* tetragonal ordered YSb0.8As0.2 in I4/mmm: r²SCAN+rVV10 ⟨V_Bader⟩(Y) 16.6 Å^3, ⟨V_Bader⟩(Sb) 41.4 Å^3, ⟨V_Bader⟩(As) 37.1 Å^3
* orthorhombic Al2CuLaZn in Imm2: r2SCAN ⟨V_Bader⟩(La) 22.8 Å^3, ⟨V_Bader⟩(Cu) 22.0 Å^3, ⟨V_Bader⟩(Zn) 19.1 Å^3, ⟨V_Bader⟩(Al) 16.7 Å^3
* monoclinic AgBr4Pu in C2/m: r²SCAN+rVV10 ⟨V_Bader⟩(Ag) 20.3 Å^3, ⟨V_Bader⟩(Pu) 21.1 Å^3, ⟨V_Bader⟩(Br) 36.0 Å^3
* tetragonal BCo2NiY in P4/mmm: r2SCAN ⟨V_Bader⟩(Y) 13.4 Å^3, ⟨V_Bader⟩(Co) 13.6 Å^3, ⟨V_Bader⟩(Ni) 13.7 Å^3, ⟨V_Bader⟩(B) 8.7 Å^3
* tetragonal Cl5CuK3 in I422: r²SCAN+U+rVV10 ⟨V_Bader⟩(K) 21.0 Å^3, ⟨V_Bader⟩(Cu) 13.2 Å^3, ⟨V_Bader⟩(Cl) 33.2 Å^3
* Pd8In2Se in Immm: r2SCAN ⟨V_Bader⟩(Pd) 16.9 Å^3, ⟨V_Bader⟩(In) 14.9 Å^3, ⟨V_Bader⟩(Se) 15.6 Å^3
* monoclinic Cl8RbSbSr2 in P2/m: r²SCAN+rVV10 ⟨V_Bader⟩(Rb) 27.1 Å^3, ⟨V_Bader⟩(Sr) 19.7 Å^3, ⟨V_Bader⟩(Sb) 18.7 Å^3, ⟨V_Bader⟩(Cl) 35.4 Å^3
* tetragonal As4Mg in P41212: r2SCAN ⟨V_Bader⟩(Mg) 6.7 Å^3, ⟨V_Bader⟩(As) 27.7 Å^3
* monoclinic O3SrV in P21/m: r²SCAN+U ⟨V_Bader⟩(Sr) 17.2 Å^3, ⟨V_Bader⟩(V) 8.2 Å^3, ⟨V_Bader⟩(O) 16.6 Å^3
* cubic Bi4Ca12N3Se in Im-3m: r²SCAN+rVV10 ⟨V_Bader⟩(Ca) 15.0 Å^3, ⟨V_Bader⟩(Bi) 57.3 Å^3, ⟨V_Bader⟩(N) 20.4 Å^3, ⟨V_Bader⟩(Se) 32.4 Å^3
* Li3V5O10 in P-1: r²SCAN+U ⟨V_Bader⟩(Li) 3.0 Å^3, ⟨V_Bader⟩(V) 7.6 Å^3, ⟨V_Bader⟩(O) 13.4 Å^3
* KAg3Mg4F12 in Im-3: r2SCAN ⟨V_Bader⟩(K) 16.1 Å^3, ⟨V_Bader⟩(Ag) 17.9 Å^3, ⟨V_Bader⟩(Mg) 4.4 Å^3, ⟨V_Bader⟩(F) 12.8 Å^3
* tetragonal InMg4Rh5 in P4/mmm: r2SCAN ⟨V_Bader⟩(Mg) 5.2 Å^3, ⟨V_Bader⟩(Rh) 23.2 Å^3, ⟨V_Bader⟩(In) 14.6 Å^3
* Ba6TlSb2I3 in C2/m: r²SCAN+rVV10 ⟨V_Bader⟩(Ba) 31.9 Å^3, ⟨V_Bader⟩(Tl) 60.5 Å^3, ⟨V_Bader⟩(Sb) 59.8 Å^3, ⟨V_Bader⟩(I) 57.0 Å^3
* tetragonal MnPd5Zn2 in I4/mmm: r2SCAN ⟨V_Bader⟩(Mn) 11.3 Å^3, ⟨V_Bader⟩(Pd) 16.5 Å^3, ⟨V_Bader⟩(Zn) 10.8 Å^3
* orthorhombic PTaTi in Pnma: r2SCAN ⟨V_Bader⟩(Ti) 10.9 Å^3, ⟨V_Bader⟩(Ta) 16.3 Å^3, ⟨V_Bader⟩(P) 18.9 Å^3